Within r2SCAN meta-GGA, Hf3NiSb7 in Pnma, No. 62 is found to have a states at the Fermi level of 0.27 per eV per atom. Within r2SCAN meta-GGA, SrInGe in Pnma, No. 62 is found to have a states at the Fermi level of 0.27 per eV per atom. Fe3NiRh2 in Cmmm, No. 65 was studied in r2SCAN meta-GGA, where its states at the Fermi level equals 0.82 per eV per atom. L10 PdAu in P4/mmm, No. 123 was studied in r2SCAN meta-GGA, where its states at the Fermi level equals 0.48 per eV per atom. Ti2PdAu6 in C2/m, No. 12 was studied in r2SCAN meta-GGA, where its states at the Fermi level equals 0.56 per eV per atom. MnZn6 in R-3m was studied in r2SCAN meta-GGA, where its states at the Fermi level equals 0.26 per eV per atom. Within r2SCAN meta-GGA, Ti4Nb3Al in P4/mmm, No. 123 is found to have a states at the Fermi level of 1.00 per eV per atom. La2MnNi9 in Cmmm, No. 65 was studied in r2SCAN meta-GGA, where its states at the Fermi level equals 0.64 per eV per atom.